Computed values

formula  system  theory  remark  overall barrier (largest rise from any state to a later one, desorption included) [eV]
Ru(0001) at a terrace loading of 1.0 I/nm²  etch step *Ru + *I → RuI(g) (the Ru is an adatom, and takes I from the terrace), surface area of 1.01 nm² per cell  RPBE//r²SCAN+rVV10  not checked against measurements; its electronic state is in doubt; the open-shell product is less sure; the products lie above the transition state; the saddle covers only part of the step  4.72
α-cristobalite SiO2(101) with 4.9 single silanols per nm²  reaction O-H* + Cr(acac)3 → O-Cr(acac)2* + Hacac (first ligand exchange), 1.63 nm² cell  RPBE//r²SCAN+rVV10  r2SCAN+rVV10 missed its lab check on barriers; the path ends above the lowest product, and the step's own rise may be far lower; the saddle may be that of another motion  1.65
fluorinated wurtzite ZnO(10-10) with 11.9 F/nm²  ligand transfer F* + GeCl4 → Cl* + GeFCl3, which hands Cl to a top Zn atom (originally bonded to 4 F and 1 O), surface area of 1.34 nm² per cell  rev-vdW-DF2//r²SCAN+rVV10  r2SCAN+rVV10 missed its lab check on barriers; a more strongly bound state lies off this path; the surface is metastable, as it has a lower form  0.50
fluorinated alpha-Al2O3(0001), 10.2 F/nm²  ligand transfer F* + Zn(CH3)2 → CH3* + ZnF(CH3), which hands CH3 to a top Al atom (originally bonded to 2 O and 2 F), surface area of 1.37 nm² per cell  r²SCAN+rVV10  this method missed its lab check on barriers; a more strongly bound state lies off this path; the starting site has a lower form  1.25